First-principles data

Task: estimate the r2SCAN ΔSCF on r2SCAN+rVV10 geometries result for a Si atom (in C4H11NSi; bonded to N and 2 C, and to O of the surface) of the adsorbed product of the step O-SiMe2(NMe2)* + H → O-SiMe2(NMeCH2)* + H2 (earlier: SiMe2(NMe2)2 binds at O-H and loses NMe2 as HNMe2) on α-cristobalite SiO<sub>2</sub> (101) with silanol number α<sub>OH</sub> = 4.9 nm⁻² (single silanols) (0.61 nm⁻² coverage) (remark: its lab check passed, but had no case like this; the product may have lower forms).
Answer: core-level Si 2p3/2 binding energy (from the vacuum level of the adsorbate-free surface, calibrated to one measured line) 107.03 eV, core-level Si 2p3/2 binding-energy shift (relative to the substrate's own line) -1.62 eV, initial-state part of the Si 2p3/2 shift (relative to the substrate's own line) -1.32 eV and final-state (screening) part of the Si 2p3/2 shift (relative to the substrate's own line) -0.30 eV

Task: estimate the PBEsol ΔSCF on r2SCAN+rVV10 geometries result for a Si atom (bonded to 3 Cl and Si) of intact adsorbed Si2Cl6 on amorphous InGaZnO<sub>4</sub> surface at a coverage of 6.9 OH per nm² (0.86 nm⁻² coverage) (remark: its lab check passed, but had no case like this; one small patch, and a learned potential made the glass; the surface is metastable, as it has a lower form; at best metastable, as a reacted form is lower; a bond of the surface opens).
Answer: core-level Si 2p3/2 binding energy (from the vacuum level of the adsorbate-free surface, calibrated to one measured line) 106.98 eV

Q: What does PBEsol ΔSCF on r2SCAN+rVV10 geometries give for a surface Si atom (bonded to O and 2 Si, and to S of the adsorbate; 1.4 Å below the adsorbate-free surface's top heavy atom) beside adsorbed atomic S on Si(100)-(2×1):H,OH with one of each on every dimer and all OH along the same edge of the row (0.85 nm⁻² coverage) (remark: its lab check passed, but had no case like this; a bond of the surface opens)?
A: The core-level Si 2p3/2 binding energy (from the vacuum level of the adsorbate-free surface, calibrated to one measured line) is 105.04 eV and the core-level Si 2p3/2 binding-energy shift (relative to the substrate's own line) is 1.33 eV.

Q: What does HSE06 ΔSCF on r2SCAN+rVV10 geometries give for a surface Si atom (bonded to 4 N; 1.4 Å below the surface's top heavy atom; one of 9 alike) of Si<sub>3</sub>N<sub>4</sub>(0001) (β phase, NH<sub>2</sub>: 6.0 nm⁻², NH: 6.0 nm⁻²) (remark: its lab check passed, but had no case like this)?
A: The core-level Si 2p3/2 binding energy (from the vacuum level, calibrated to one measured line) is 104.84 eV and the core-level Si 2p3/2 binding-energy shift (relative to the substrate's own line) is 0.16 eV.

Q: What does PBEsol ΔSCF on r2SCAN+rVV10 geometries give for a surface Si atom (bonded to O and 2 Ge, and to O of the adsorbate; 0.9 Å below the adsorbate-free surface's top heavy atom) beside reacted O2 (inserted into a surface Si-Si bond) on Si0.5Ge0.5(100), with OH on each dimer's Si and H on its Ge, on alternate sides of the row (coverage 0.82 per nm²) (remark: one random arrangement of the alloy; other products may be lower)?
A: The core-level Si 2p3/2 binding energy (from the vacuum level of the adsorbate-free surface, calibrated to one measured line) is 105.16 eV and the core-level Si 2p3/2 binding-energy shift (relative to the substrate's own line) is 1.40 eV.

Task: estimate the RPBE ΔSCF on r2SCAN+rVV10 geometries result for a Si atom (in H7NSi3; bonded to 2 H and N, and to 2 Ni and Al of the surface) of reacted trisilylamine (split into H7NSi3 (on Al and Ni) and 2 × H (on Ni)) on clean NiAl(110) surface (1.08 nm⁻² coverage) (remark: its lab check passed, but had no case like this; other products may be lower).
Answer: core-level Si 2p3/2 binding energy (from the Fermi level, calibrated to one measured line) 100.31 eV

Task: estimate the PBEsol ΔSCF on r2SCAN+rVV10 geometries result for a Si atom (in ClSi; bonded to Cl, and to 4 W of the surface) of reacted SiCl4 (split into ClSi (on W) and 3 × Cl (on W)) on bare W(110) (coverage 0.88 per nm²) (remark: its lab check passed, but had no case like this; other products may be lower).
Answer: core-level Si 2p3/2 binding energy (from the Fermi level, calibrated to one measured line) 99.53 eV

Q: What does PBEsol ΔSCF on r2SCAN+rVV10 geometries give for a surface Si atom (bonded to 4 Ni and Si, and to Si of the adsorbate; 0.1 Å above the adsorbate-free surface's top heavy atom) beside intact adsorbed SiH3Cl on bare, unpassivated NiSi(010) (space group No. 62, Pnma setting, b shortest) (0.89 nm⁻² coverage) (remark: its lab check passed, but had no case like this; the thin slab distorts; the surface is metastable, as it has a lower form; partly dissociated, with a bond stretched by over 18%; at best metastable, as a reacted form is lower)?
A: The core-level Si 2p3/2 binding energy (from the Fermi level, calibrated to one measured line) is 99.35 eV and the core-level Si 2p3/2 binding-energy shift (relative to the substrate's own line) is -0.42 eV.

Task: estimate the HSE06 ΔSCF on r2SCAN+rVV10 geometries result for a Si atom (bonded to 2 Cl, and to O of the surface) of intact adsorbed SiCl2 on surface-hydroxylated (0001) α-Al<sub>2</sub>O<sub>3</sub> (areal density of bridging OH = 15.3 nm⁻²) (0.73 nm⁻² coverage) (remark: its lab check passed, but had no case like this).
Answer: core-level Si 2p3/2 binding energy (from the vacuum level of the adsorbate-free surface, calibrated to one measured line) 105.96 eV

Q: What does r2SCAN ΔSCF on r2SCAN+rVV10 geometries give for a surface Si atom (bonded to 3 C, and to O of the adsorbate; level with the adsorbate-free surface's top heavy atom) beside reacted N2O (split into N2 (with no bond to the surface) and OH (with H from the slab, on Si)) on H-terminated 4H-SiC(0001) (one H per surface Si) (1.02 nm⁻² coverage) (remark: other products may be lower)?
A: The core-level Si 2p3/2 binding energy (from the vacuum level of the adsorbate-free surface, calibrated to one measured line) is 106.00 eV, the core-level Si 2p3/2 binding-energy shift (relative to the substrate's own line) is 0.37 eV, the initial-state part of the Si 2p3/2 shift (relative to the substrate's own line) is -0.02 eV and the final-state (screening) part of the Si 2p3/2 shift (relative to the substrate's own line) is 0.39 eV.

Q: What does PBEsol ΔSCF on r2SCAN+rVV10 geometries give for a surface Si atom (bonded to 2 Si and 4 Ti, and to 2 Si of the adsorbate; 0.1 Å above the adsorbate-free surface's top heavy atom) beside intact adsorbed Si2H6 on clean (001)-oriented C54 TiSi<sub>2</sub> surface (0.64 nm⁻² coverage) (remark: its lab check passed, but had no case like this; the thin slab distorts; the surface is metastable, as it has a lower form; partly dissociated, with a bond stretched by over 18%; at best metastable, as a reacted form is lower)?
A: The core-level Si 2p3/2 binding energy (from the Fermi level, calibrated to one measured line) is 99.66 eV and the core-level Si 2p3/2 binding-energy shift (relative to the substrate's own line) is 0.50 eV.

Q: What does PBEsol ΔSCF on r2SCAN+rVV10 geometries give for a Si atom (in C2H6Si; bonded to 2 C, and to 3 Mo of the surface) of the adsorbed product of the step SiMe3* → SiMe2* + Me* (earlier: SiMe3(NMe2) dissociates at its bond to NMe2) on Mo(110) (clean surface) (0.89 nm⁻² coverage) (remark: its lab check passed, but had no case like this; the product may have lower forms)?
A: The core-level Si 2p3/2 binding energy (from the Fermi level, calibrated to one measured line) is 99.40 eV.

Q: What does RPBE ΔSCF on r2SCAN+rVV10 geometries give for a surface Si atom (bonded to 3 Co and Si, and to Mo of the adsorbate; level with the adsorbate-free surface's top heavy atom; one of 2 alike) beside reacted Mo(CO)6 (split into C5MoO5 (on Co and Si) and CO (on Co)) on clean CoSi<sub>2</sub>(111) with the surface stacking sequence Si/Co/Si (0.91 nm⁻² coverage) (remark: its lab check passed, but had no case like this; other products may be lower)?
A: The core-level Si 2p3/2 binding energy (from the Fermi level, calibrated to one measured line) is 98.98 eV and the core-level Si 2p3/2 binding-energy shift (relative to the substrate's own line) is -0.52 eV.

Task: estimate the r2SCAN ΔSCF on r2SCAN+rVV10 geometries result for a Si atom (bonded to 2 H and 2 I) of intact adsorbed SiH2I2 on bare Ir(111) (coverage 0.98 per nm²) (remark: its lab check passed, but had no case like this; at best metastable, as a reacted form is lower).
Answer: core-level Si 2p3/2 binding energy (from the Fermi level, calibrated to one measured line) 101.00 eV

Task: estimate the PBEsol ΔSCF on r2SCAN+rVV10 geometries result for a Si atom (in C8H20N2Si; bonded to 2 N, and to 2 Ru of the surface) of reacted SiH2(NEt2)2 (split into C8H20N2Si (on Ru) and 2 × H (on Ru)) on Ru(0001) (clean surface) (0.63 nm⁻² coverage) (remark: its lab check passed, but had no case like this; other products may be lower).
Answer: core-level Si 2p3/2 binding energy (from the Fermi level, calibrated to one measured line) 100.28 eV